trigonal TaWMoN3 in P3m1, No. 156 | GGA-PBEsol | ρ_calc: 13.59 g/cm³ | mean nearest-neighbor separation: 2.178 Å | lattice constant a: 2.880 Å | unit-cell edge length c: 8.552 Å | ⟨d_NN⟩ (N site, 6-fold coordination): 2.190 Å
Fe3TlS3 in P63/m | GGA-PBE | ρ_calc: 5.805 g/cm³ | mean nearest-neighbor separation: 2.427 Å | lattice constant a: 8.647 Å | unit-cell edge length c: 4.135 Å | ⟨d_NN⟩ (S site, 4-fold coordination): 2.312 Å